First-principles data

We ran r2SCAN+rVV10//rev-vdW-DF2 on the surface step ZrBr4* + SiCl3* → ZrBr3* + SiBrCl3* at the Si-terminated (021) surface of ZrSi2 (axes c < a < b) (remark: the same calculation in rev-vdW-DF2 missed its lab check; close to its periodic image, so may depend on the cell's size; only an estimate, as no saddle converged; further bonds break past the saddle) and found that its activation barrier from the separately adsorbed reactants is 1.51 eV.
We ran HSE06 + transition-state theory with r2SCAN prefactors on interstitial H in amorphous In2O3 (in cells of 150 atoms) (150-atom sample no. 6) (remark: a learned potential made the glass; the activation energy is too high, to judge by measurements on In-Ga-Zn oxides) and found that its activation energy of the defect's diffusivity (charge +1, 100 to 400 °C) is 1.47 eV and its log10 of the diffusivity's Arrhenius prefactor in cm²/s (charge +1, 100 to 400 °C) is -0.7.